With r2SCAN meta-GGA, we obtain for the C-N pair (C off-centre on a vacant Ni site and N off-centre on a vacant Ni site) in NiSi in Pnma (MnP type structure, 96-site supercell, 3.17 Å apart, on lattice sites 3.34 Å apart, sharing 1 host neighbour, C beside 4 Si and 1 Ni, N beside 3 Si and 1 Ni) a shortest N-Si interatomic distance of 1.80 angstrom and an offset Δr(N) from the lattice site of 1.04 angstrom.